DFT results

DFT (r2SCAN) predicts that Ta₅Ga₂Si (I4/mcm, tetragonal) has a colour CIELAB (L*) of 75, a colour CIELAB (a*) of 0.00, a colour CIELAB (b*) of 3 and a colour CIELAB (C*) of 3.
r2SCAN+rVV10 gives CsLiPb₂Br₆ (R3, rhombohedral) a nearest neighbours (Li–Br) of 2.77 Å, a nearest neighbours (Pb–Br) of 2.94 Å and a nearest neighbours (Cs–Br) of 3.47 Å.
r2SCAN+U gives MnTiTeO₆ (P3̄1c, trigonal) a quadrupole coupling size (O) of 5.86 MHz and a highest NQR line (O) of 1.66 MHz.
DFT (r2SCAN) gives Sc₆As₃TeSe₂ (C2/m, monoclinic) a permittivity at 633 nm (ε1) of 6.3 and a permittivity at 633 nm (ε2) of 6.0.